We ran optB88-vdW//rev-vdW-DF2 on H elimination from cyclo[C(CH2CH3)CH2CH2CHCH]* giving EtCpH* + H* on Ir(100) (EtCpH: 1-ethylcyclopentadiene) (remark: the same calculation in rev-vdW-DF2 missed its lab check) and found that its activation energy from the adsorbed reactant is 0.16 eV. When the reaction Rh(C2H4)2(Cp)* → Rh(C2H4)(Cp)* + C2H4* on Rh(211) precovered with 11.2 H per nm² (1.78 nm² cell) is calculated with RPBE//rev-vdW-DF2 (remark: an adsorbate's ring lies on the surface, and has nearly left its metal; an adsorbed state may be short-lived; further bonds break past the saddle; the reactant is unbound in this method, so this means little), the activation energy from the adsorbed reactant is 0.00 eV. We ran r²SCAN+rVV10//rev-vdW-DF2 on the reaction MoO2(acac)2* → MoO(acac)2* + O* on Mo(110) precovered with 4.6 O per nm² (1.75 nm² cell, acac: acetylacetonate) (remark: the same calculation in rev-vdW-DF2 missed its lab check on clean surfaces' barriers; the barrier may be too high, as the path starts above the reactants' lowest state; the saddle has no imaginary mode on a rigid slab) and found that its activation energy from the adsorbed reactant is 0.58 eV and its transition-state energy referenced to the vapour-phase reactant is -5.57 eV.